Simulation summary

Within DFT (r2SCAN), orthorhombic LaTaO4 (+3% [100] uniaxial strain, lateral dimensions fixed) is found to have an energy difference ΔE with respect to the unstrained lattice of 14.14 meV per atom and a uniaxial stress (+ tensile, − compressive) of 10.96 GPa. Within rev-vdW-DF2, V2CAs2 in R-3m (under biaxial strain of -0.75% in the (0001) plane) is found to have an energy difference ΔE with respect to the unstrained lattice of 1.580 meV per atom and a mean in-plane stress σ∥ (positive = tensile) of -2.141 GPa.